Simulation summary

We ran rev-vdW-DF2 on scission of surface-bound CCHCHC(C)C into surface-bound CCHCHCC and a carbon adatom on Ru(0001) and found that its d_TS(C–C) of the breaking bond is 2.32 Å, its magnitude of the imaginary frequency at the transition state in the rigid-slab approximation is 182 1/cm, its q_Bader(ads) at the TS is -1.54 e and its change in forward activation energy on including zero-point energy is -0.07 eV.